{"compound": "Ta2Co3Sn", "space_group": "P63/mmc", "method": "PET-OMat-S (machine-learned potential)", "Voigt–Reuss–Hill shear modulus [GPa]": 76.29, "Young's modulus E in the Hill approximation [GPa]": 202.5, "elastic stiffness constant C11 [GPa]": 313.7, "elastic stiffness constant C12 [GPa]": 121.6, "elastic stiffness constant C13 [GPa]": 139.9, "elastic stiffness constant C33 [GPa]": 329.2}
{"compound": "Nb3Ge2", "space_group": "P4/mbm, tetragonal", "system": "(100) facet, d_slab = 3.4 Å", "method": "r2SCAN", "E_vac − E_F [eV]": 4.33}
{"compound": "Ti2TaB6", "space_group": "P-31m", "system": "neutral Ta vacancy, 54-atom cell, from the pure elements", "method": "r2SCAN+SOC", "remark": "doubtful: it includes the strain energy of another functional's geometry", "formation enthalpy [eV]": 2.90}
{"compound": "Ca2PtSi", "space_group": "R3m, rhombohedral", "system": "Au_Pt, substituted fraction x = 1/7", "method": "BEEF-vdW", "DOS within ~0.4 eV of E_F [states/eV per atom]": 0.668}
{"compound": "scheelite-type LiBiF4", "system": "(001) facet, d_slab = 5.6 Å", "method": "HSE06", "calculated bandgap energy [eV]": 5.87}
{"compound": "ScBN2", "space_group": "P3m1", "system": "(11-20) surface, 9.1 Å film", "method": "PBEsol", "ionization potential [eV]": 2.62}
{"compound": "Nb3Al2C", "space_group": "P4132, cubic", "system": "Ni_Al, substituted fraction x = 1/8", "method": "PBEsol", "substitution energy [eV]": -0.03}
{"compound": "Pb6Sn2Se2AsTe5", "space_group": "Cm, monoclinic", "system": "close dopant pair", "method": "HSE06", "remark": "doubtful: it includes the strain energy of another functional's geometry", "defect pairing energy (negative when pairing is favourable) [eV]": -0.117}
{"compound": "Ti2Ni2Al", "space_group": "P4/mbm, tetragonal", "system": "Ag_Ni, substituted fraction x = 1/12", "method": "LDA", "DOS within ~0.4 eV of E_F [states/eV per atom]": 0.732}
{"compound": "Ga7AlAsSb7", "space_group": "R3m, rhombohedral", "system": "Al_Ga× (site 2 of 7), periodic cell with 48 atoms", "method": "LDA", "calculated HOMO-LUMO energy gap ΔE_HL [eV]": 0.000}
{"compound": "RbScFeCl6", "space_group": "P312, trigonal", "method": "r2SCAN", "lattice constant a [Å]": 6.462, "c lattice constant [Å]": 7.353}
{"compound": "In3SnBi", "space_group": "P21/m", "method": "PBEsol", "remark": "doubtful", "DOS within ~0.2 eV of E_F [states/eV per atom]": 0.336}
{"compound": "CrPd2Au6", "space_group": "C2/m, monoclinic", "system": "(001) facet, d_slab = 12.1 Å", "method": "HSE06", "remark": "not the ground state", "DOS within ~0.2 eV of E_F [states/eV per atom]": 0.288, "electron spin polarization in an energy window around E_F [%]": 3.47, "maximum atom-resolved spin moment [μB]": 4.009}
{"compound": "Mg3HfZr12", "space_group": "P4/mmm, tetragonal", "system": "V_Zr× (site 2 of 5), vs. pure elements, 32 atoms/cell", "method": "r2SCAN+D3(BJ)-ATM", "formation enthalpy [eV]": 2.62}
{"compound": "Ti2Te2P", "space_group": "R-3m", "system": "sheet, 1 layer", "method": "r2SCAN+rVV10", "E_vac − E_F [eV]": 5.05}
{"compound": "In4Ga2AsSb5", "space_group": "P3m1, trigonal", "system": "Pb_In (site 2 of 4), substituted fraction x = 1/12", "method": "HSE06", "calculated HOMO-LUMO energy gap ΔE_HL [eV]": 0.000}